hydroxylated bixbyite Y2O3(111), with 3.1 bridging OH per nm², etch step HCl(g) → Cl (on 1 Y) + H (on 1 O) (HCl splitting its H-Cl bond, starting over Y and O), 1.94 nm² cell; HSE06-D3(BJ)//r2SCAN+rVV10 (remark: not checked against measurements); E(product) − E(separated reactants): -2.37 eV
LaF3(0001), ligand transfer F* + AlCl(CH3)2 → CH3* + AlFCl(CH3), which hands CH3 to a top La atom (originally bonded to 9 F; already with 2 CH3 in place of as many F), 1.33 nm² cell; HSE06-D3(BJ)//r2SCAN+rVV10 (remark: not checked against measurements; the ligand ends on another atom); ΔE_rxn (separated reactants → separated products): 1.00 eV; E_des(product): 2.11 eV